Computed values

HSE06 on r2SCAN geometries predicts that an O atom (bonded to 1 In, 1 Ga and 1 Zn; 2.80 Å from the defect) at an O vacancy holding one H (charge +1; as H on metal; the missing O was bonded to 2 In and 2 Zn; nearest metals Zn at 1.9 Å, In at 2.1 Å, In at 2.5 Å, Zn at 3.0 Å and Ga at 3.4 Å) in amorphous In-Ga-Zn oxide (In:Ga:Zn = 1:1:2) (remark: such values missed their lab check; a learned potential made the glass) has a C_Q (e²qQ/h) of ¹⁷O of 4.55 MHz.
rev-vdW-DF2 predicts that the conversion of adsorbed Mo(CH2CHCH2) and adsorbed oxygen into adsorbed Mo(CH2CHCH) and adsorbed OH on Mo(110) has a d(C–H) at the transition state for the bond being cleaved of 1.51 angstrom, a length of the forming H-O bond in the transition state of 1.24 angstrom, a ν‡ (magnitude of the imaginary frequency, fixed slab) of 1456 cm⁻¹, a net Bader charge of the adsorbate at the transition state of -1.87 e and a ZPE correction to Ea,fwd of -0.11 eV.
optB88-vdW//rev-vdW-DF2 predicts that the conversion of adsorbed CH3N(CH3)CHO and adsorbed oxygen into adsorbed CH3N(CH3)CO and adsorbed OH on Cu(111) (remark: the same calculation in rev-vdW-DF2 missed its lab check) has an activation energy Ea (reference: reactants adsorbed separately) of 0.80 eV.
ωB97M(2) with measured sublimation enthalpies and rev-vdW-DF2's formation energy of the solid predicts that the reaction TaBr5(g) + 2 SiCl4(g) + 13/2 H2(g) → TaSi2(s) + 5 HBr(g) + 8 HCl(g) (remark: the same calculation in ωB97M-V missed its lab check) has a 298 K reaction enthalpy of 8.27 eV.
RPBE gives Co-for-Al substitution at the CSL interface of CoAl(110) and 3C-SiC(111) (Si-terminated) (0.90 nm² per antisite atom, 8:11 surface unit cells, rotation angle 12.4°, misfit strains of 3.1% and -3.3% taken up by SiC) (remark: the same calculation in r2SCAN missed its lab check; an idealized interface, with no sites tried inside the SiC; the host has moments that may be an artifact; the interface was relaxed in a higher electronic state) a per-antisite change in the ideal work of separation (Rice–Wang), CoAl fracture surface, negative if embrittling of 0.25 eV.
ωB97X-D3(BJ) predicts that the gas-phase ligand exchange NiCp2 + AlH3 → NiHCp + AlH2Cp has a transition-state entropy at 298 K and 1 bar (relative to the separated reactants, triplet path, step 1 of 2) of -134.7 J/(mol K) and a zero-point contribution to the transition-state enthalpy (relative to the separated reactants, triplet path, step 1 of 2) of 7.5 kJ/mol.
rev-vdW-DF2 predicts that a 6-atom Cu cluster on α-cristobalite SiO2(101) with 4.9 Si-H per nm² (lowest form found, unreacted with the surface) (remark: the same calculation in r2SCAN+rVV10 missed its lab check; rests on an intact structure that is metastable against reacting with the surface; the program warned about an electronic state) has an energy required to detach a single atom from the cluster onto the bare surface as an isolated adatom of 2.75 eV.
PBEsol (partly with r2SCAN force constants) + T-matrix and Boltzmann transport predicts that Sn on In's site in zinc-blende InAs (space group F-43m) (charge +1, no free-carrier scattering) (remark: the same calculation in r2SCAN missed its lab check on dopants that give free carriers; the defect's scattering is probably a little low; the host's gap nearly or wholly closes in this functional) has a kL (300 K, defect conc. 1e17 cm⁻³) of 20.8 W/m·K, a 300 K lattice thermal conductivity at a defect density of 1E18 cm-3 of 20.8 W/m·K, a phonon thermal conductivity at 300 K and a defect density of 1 × 10¹⁹ cm⁻³ of 20.6 W/m·K, a lattice thermal conductivity at 300 K for a defect concentration of 1 × 10²⁰ cm⁻³ of 18.9 W/m·K and a κL at 300 K with 1 × 10²¹ defects/cm³ of 13.7 W/m·K.
r2SCAN predicts that Si (Fd-3m) doped with 1.85 at.% substitutional Sb (9.2×10²⁰ cm⁻³) (r2SCAN cell size and shape kept as before doping, periodically spaced neutral dopants, local point group -43m) (remark: not checked against measurements) has a mean bond distance between the antimony atom and its first neighbours of 2.551 angstrom, an off-centre displacement of antimony of 0.00 angstrom and an average distance from the original host atom to its nearest neighbors before substitution of 2.357 angstrom.
B3LYP-D4/C-PCM with 12 explicit outer waters predicts that [AuI3]2− in water (trigonal planar, singlet) (remark: a species often fell apart among outer waters) has a mean bond length ⟨Au–I⟩ of 2.803 angstrom, a number of hydrogen bonds accepted from the solute by outer-shell water molecules of 0.00 and a no. of H-bonds accepted from outer H₂O of 9.
r2SCAN predicts that erbium-doped GaN, rocksalt phase, doping level 16.7% of cation sites (zero stress, one Ga40Er8N48 special quasirandom structure (SQS)) (remark: the same calculation in r2SCAN+rVV10 missed its lab check) has a relative energy with respect to the wurtzite phase of 677.2 meV per formula unit.
RPBE on r2SCAN geometries predicts that one impact of a neutral 35 eV Ar atom on bare monoclinic HfO2(-111) (incident along the normal, aimed at a point 0.1 Å from the middle of the widest gap between the top atoms, on a line that passes 0.30 Å from O 2.0 Å below the top and 1.78 Å from Hf 1.5 Å below the top, slab at 0 K, at the moment of the greatest force on the projectile) (remark: not checked against measurements; one trajectory, not a mean) has a potential energy U, with U = 0 for the slab at rest and the projectile infinitely far away of 18.34 eV.